Computed values

low-density amorphous structure of InGaZnO4 at 5.24 grams per cubic centimetre, O atom (bonded to 2 In and 1 Zn; 3.19 Å from the defect) at interstitial H (charge -1; as H on metal; nearest metals Ga at 1.5 Å, Zn at 2.7 Å, Ga at 2.8 Å, Ga at 3.0 Å and In at 3.0 Å) | LAK on r²SCAN geometries (remark: such values missed their lab check; a learned potential made the glass; usually not the lowest form at this charge) | quadrupole coupling C_Q of ¹⁷O: 4.36 MHz